1. B6NP2As3 (P3m1): PET-OMat-S (machine-learned potential) atomic volume 12.0 Å³/atom